First-principles data

r2SCAN gives calcium metavanadate (C2/m) a self-trapped electron level depth of 1.39 eV, an electron self-trapping energy of 0.58 eV and a self-trapping energy EST of an electron polaron on a metal or metalloid atom of 0.58 eV.
r2SCAN gives a (110) slab of La3O2Sn (I4/mmm) an E_surf of 0.91 J/m^2.
r2SCAN predicts that the (10-10) surface of Sc2AsS (P63/mmc) has an E_vac − EF of 3.63 eV.
r2SCAN with the RPA's correction gives neutral v_O in NiO4Sb (I41md) a vacancy formation energy for the most electronegative species with RPA correction of 1.90 eV.